DFT results

When Zr(NEtMe)4 adsorbed on Si0.5Ge0.5(100)-(2×1), with one H on each dimer atom (not dissociated, surface concentration 0.41E14 cm-2) is calculated with ωB97M-V//r2SCAN+rVV10 (remark: not checked against measurements; one random arrangement of the alloy), the electronic adsorption energy ΔE_ads, exothermic negative is -0.92 eV.
We ran RPBE//rev-vdW-DF2 on SiF3N(CH3)2(ads) on Si-terminated TiSi2(111), C54 phase (remark: the same calculation in rev-vdW-DF2 missed its lab check) and found that its adsorbate binding energy (negative = attractive) is 0.23 eV and its ΔE_form against gas-phase CH4, NH3, SiH4, HF and H2 is -1.42 eV.
We ran r2SCAN+rVV10 on NEt3 adsorbed on Co(0001), with a full layer of H in fcc hollows (not dissociated, surface concentration 1.19E14 cm-2) (remark: not checked against measurements) and found that its electronic adsorption energy ΔE_ads, exothermic negative is -0.61 eV.
When CpH adsorbed on Ni/Si-terminated NiSi(010) (axes b < a < c) is calculated with RPBE//rev-vdW-DF2 (remark: the same calculation in rev-vdW-DF2 missed its lab check), the adsorbate binding energy (negative = attractive) is -1.05 eV and the formation energy ΔEf with respect to gaseous CH4 and H2 is 5.45 eV.
We ran r2SCAN+rVV10//rev-vdW-DF2 on MoOF on Mo(110) (remark: the same calculation in rev-vdW-DF2 missed its lab check) and found that its adsorbate binding energy (negative = attractive) is -5.58 eV and its formation energy taking Mo(s), HF(g), H2O(g) and H2(g) as the reference states is -2.18 eV.
When BF3 on freestanding 1L-MoS2 (not dissociated, surface concentration 0.72E14 cm-2) is calculated with r2SCAN+rVV10 (remark: not checked against measurements), the electronic adsorption energy ΔE_ads, exothermic negative is -0.26 eV.
When GaMe2(OiPr) adsorbed on hydroxylated α-Al2O3(0001), with 15.3 bridging OH per nm² (not dissociated, surface concentration 0.73E14 cm-2) is calculated with RPBE-D3//r2SCAN+rVV10 (remark: not checked against measurements; counts from the monomer, though the vapour can be largely dimers), the electronic adsorption energy ΔE_ads, exothermic negative is -1.55 eV.
When RuCp2 adsorbed on 4H-SiC(0001), with one H on each top Si atom (not dissociated, surface concentration 1.02E14 cm-2) is calculated with HSE06-D3//r2SCAN+rVV10 (remark: not checked against measurements), the electronic adsorption energy ΔE_ads, exothermic negative is -0.51 eV.
When BCl3 on amorphous SiO2 with 4.1 Si-CH3 groups/nm² (not dissociated, surface concentration 0.69E14 cm-2) is calculated with ωB97M-V//r2SCAN+rVV10 (remark: not checked against measurements; one small patch, and a learned potential made the glass; at best metastable, as a reacted form is lower in r2SCAN+rVV10), the electronic adsorption energy ΔE_ads, exothermic negative is -0.52 eV.
When MoO2Cl2(ads) on surface-fluorinated monoclinic-phase ZrO2(-111) with 18.0 F per 100 Å² (not dissociated, surface concentration 0.75E14 cm-2) is calculated with HSE06-D3//r2SCAN+rVV10 (remark: not checked against measurements; the surface is metastable, as it has a lower form; a bond of the surface opens), the electronic adsorption energy ΔE_ads, exothermic negative is -1.20 eV.
When the SiH4/β-Si3N4(0001) adsorption system with site densities of 6.0 per nm² for NH2 and 6.0 per nm² for NH (not dissociated, surface concentration 0.67E14 cm-2) is calculated with RPA+rSE@PBEsol//r2SCAN+rVV10 (remark: not checked against measurements), the electronic adsorption energy ΔE_ads, exothermic negative is -0.22 eV.
We ran optB88-vdW//rev-vdW-DF2 on BCl3 on W(110) (remark: the same calculation in rev-vdW-DF2 missed its lab check) and found that its adsorbate binding energy (negative = attractive) is -2.01 eV and its ΔEf (vs. HCl(g), BH3(g), H2(g)) is -4.43 eV.
We ran RPA+rSE@PBEsol//r2SCAN+rVV10 on HF adsorbed on bare Si(111), with adatoms and rest atoms (2×2) (coverage 0.65 per nm², intact) (remark: not checked against measurements; at best metastable, as a reacted form is lower in r2SCAN+rVV10) and found that its electronic adsorption energy ΔE_ads, exothermic negative is -0.36 eV.
We ran r2SCAN+rVV10 on hexafluorobutadiene adsorbed on bare Ir(111) (not dissociated, surface concentration 0.98E14 cm-2) (remark: this method missed its lab check) and found that its electronic adsorption energy ΔE_ads, exothermic negative is -3.55 eV.
We ran RPBE-D3//r2SCAN+rVV10 on H2 on an initially clean (110) surface of InP (not dissociated, surface concentration 0.68E14 cm-2) (remark: the same calculation in r2SCAN+rVV10 missed its lab check) and found that its electronic adsorption energy ΔE_ads, exothermic negative is -0.07 eV.
We ran r2SCAN+rVV10 on benzene adsorbed on bare Cu(111) (not dissociated, surface concentration 1.14E14 cm-2) (remark: this method missed its lab check) and found that its electronic adsorption energy ΔE_ads, exothermic negative is -0.79 eV.
When I* on Cl-precovered, Al/Ni-terminated NiAl(110) (7.5 Cl/nm²) (surface cell area 0.94 nm²) is calculated with optB88-vdW//rev-vdW-DF2 (remark: the same calculation in rev-vdW-DF2 missed its lab check on clean surfaces), the adsorbate binding energy (negative = attractive) is -2.69 eV and the adsorption energy penalty vs. the clean surface (positive = weaker binding) is -0.02 eV.
When CH2NH adsorbed on Ni-terminated δ-Ni2Si(100) (axes b < a < c) is calculated with optB88-vdW//rev-vdW-DF2 (remark: the same calculation in rev-vdW-DF2 missed its lab check), the adsorbate binding energy (negative = attractive) is -1.48 eV and the ΔEf (vs. CH4(g), NH3(g), H2(g)) is 0.86 eV.
When TiCl4/r-GeO2(110) (clean) (not dissociated, surface concentration 0.93E14 cm-2) is calculated with HSE06-D3//r2SCAN+rVV10 (remark: not checked against measurements; partly dissociated, with a bond stretched by over 18%; depends on the slab's thickness; at best metastable, as a reacted form is lower in r2SCAN+rVV10), the electronic adsorption energy ΔE_ads, exothermic negative is -1.61 eV.
When CF2 on the fluorinated (111) surface of bixbyite In2O3 carrying 3.4 bridging F atoms per nm² (not dissociated, surface concentration 0.56E14 cm-2) is calculated with r2SCAN+rVV10 (remark: not checked against measurements; electrons probably enter the slab's conduction band, so it's sensitive to the cell and method; at best metastable, as a reacted form is lower in r2SCAN+rVV10; a bond of the surface opens), the electronic adsorption energy ΔE_ads, exothermic negative is -2.65 eV.
We ran r2SCAN+rVV10 on aniline adsorbed on Ge(100)-(2×1), with one OH and one H on each dimer, and every OH on the same side of the row (not dissociated, surface concentration 0.78E14 cm-2) (remark: not checked against measurements) and found that its electronic adsorption energy ΔE_ads, exothermic negative is -0.79 eV.
When HfI4 adsorbate on a hydroxylated monoclinic HfO2(-111) surface with terminal and bridging OH coverages of 2.3 and 2.3 per nm², respectively (not dissociated, surface concentration 0.76E14 cm-2) is calculated with r2SCAN+rVV10 (remark: not checked against measurements; at best metastable, as a reacted form is lower in r2SCAN+rVV10; a bond of the surface opens), the electronic adsorption energy ΔE_ads, exothermic negative is -2.92 eV.
When Zr(NEtMe)4 adsorbed on TiN(111), with a full layer of O in the places of the next N, and H on one O in three (not dissociated, surface concentration 0.62E14 cm-2) is calculated with vdW-DF2 (remark: not checked against measurements; an idealized termination; at best metastable, as a reacted form is lower in r2SCAN+rVV10), the electronic adsorption energy ΔE_ads, exothermic negative is -1.10 eV.
When Al(N(CH3)2)2Cl(ads) on aluminum/cobalt-terminated CoAl(110) is calculated with rev-vdW-DF2 (remark: this method missed its lab check), the adsorbate binding energy (negative = attractive) is -2.62 eV and the E_f [Al(s)/CH4(g)/NH3(g)/HCl(g)/H2(g) references] is -0.43 eV.
We ran optB88-vdW//rev-vdW-DF2 on Al(N(CH3)2)2Cl adsorbed on Al-terminated γ-TiAl(110) (remark: the same calculation in rev-vdW-DF2 missed its lab check) and found that its adsorbate binding energy (negative = attractive) is -2.88 eV and its E_f [Al(s)/CH4(g)/NH3(g)/HCl(g)/H2(g) references] is -1.01 eV.
When Ru(chd)(CO)3 adsorbed on Ru(0001) precovered with 7.5 H per nm² (1.59 nm² cell, chd: 1,3-cyclohexadiene) is calculated with RPBE//rev-vdW-DF2 (remark: the same calculation in rev-vdW-DF2 missed its lab check on clean surfaces), the adsorbate binding energy (negative = attractive) is -0.90 eV and the adsorption energy penalty vs. the clean surface (positive = weaker binding) is 0.30 eV.
When HF on an initially clean (110) surface of InAs (not dissociated, surface concentration 0.64E14 cm-2) is calculated with r2SCAN+rVV10 (remark: this method missed its lab check), the electronic adsorption energy ΔE_ads, exothermic negative is -0.58 eV.
We ran rev-vdW-DF2 on NbI5(ads) on NbSi2(10-12) with Si termination (remark: this method missed its lab check; some starts fell apart, so it may be short-lived) and found that its adsorbate binding energy (negative = attractive) is -3.54 eV and its formation energy (reference species: Nb(s), HI(g), H2(g)) is -6.83 eV.
When SiCl3N(C(CH3)(NCH(CH3)2))(CH(CH3)2) adsorbed on Si-terminated CoSi2(111) is calculated with RPBE//rev-vdW-DF2 (remark: the same calculation in rev-vdW-DF2 missed its lab check; a lower, chelated state may have been missed), the adsorbate binding energy (negative = attractive) is 0.92 eV and the ΔE_form against gas-phase CH4, NH3, SiH4, HCl and H2 is 7.05 eV.
We ran ωB97M-V//r2SCAN+rVV10 on pyridine adsorbed on hydroxylated bixbyite Y2O3(111), with 3.1 bridging OH per nm² (not dissociated, surface concentration 0.52E14 cm-2) (remark: not checked against measurements) and found that its electronic adsorption energy ΔE_ads, exothermic negative is -1.13 eV.
We ran rev-vdW-DF2//r2SCAN+rVV10 on TiCl4/AlN(10-10) with Al–F capping on every top Al and N–H capping on every top N (not dissociated, surface concentration 1.08E14 cm-2) (remark: not checked against measurements) and found that its electronic adsorption energy ΔE_ads, exothermic negative is -0.61 eV.
When PF3 adsorbed on the Rh(111) surface with 3.0 preadsorbed PF3 per nm² (surface cell area 1.01 nm²) is calculated with optB88-vdW//rev-vdW-DF2 (remark: the same calculation in rev-vdW-DF2 missed its lab check on clean surfaces), the adsorbate binding energy (negative = attractive) is -1.96 eV and the adsorption energy penalty vs. the clean surface (positive = weaker binding) is -0.15 eV.